Computed values

Q: What does HSE06 on r2SCAN geometries give for an O atom (bonded to 2 In, 1 Ga and 1 Zn; 3.38 Å from the defect) at an O vacancy holding one H (charge +1; as H on metal; the missing O was bonded to 1 Ga and 2 Zn; nearest metals Ga at 1.6 Å, Zn at 2.0 Å, Zn at 2.1 Å, Zn at 3.4 Å and Ga at 3.6 Å) in low-density amorphous InGaZnO4 (5.24 g/cm³) (remark: such values missed their lab check; a learned potential made the glass; the sign means little, as η is near 1)?
A: The nuclear quadrupole coupling constant C_Q of ¹⁷O is 2.26 MHz.